First-principles data

BLYP run on SnSi3CGe3 in #8 finished: hole conductivity effective mass (directional harmonic mean) = 0.190 m_e
DFT-PBEsol run on Sn2Ge4Se3Te3 in #8, gallium dopant on a tin site (Ga_Sn), substitution level 1/6 finished: cell length a = 7.094 Å, b-axis lattice constant = 12.43 Å, lattice constant c = 7.309 Å, average nearest-neighbor distance at the 6-coordinate dopant site = 2.954 Å, volume change per atom = -1.673 %
DFT (r2SCAN) run on HfTi2TaSi8 in Pm, neutral Ti-on-Si antisite (site 6 of 8), 24-atom cell finished: avg. 1NN radial relaxation around the defect (+ outward, − inward) = 0.020 Å, largest host-atom relaxation distance = 0.222 Å
DFT-PBEsol run on ordered AlTe0.5Se0.5, free-standing 2D crystal finished: electron affinity (EA) = 3.77 eV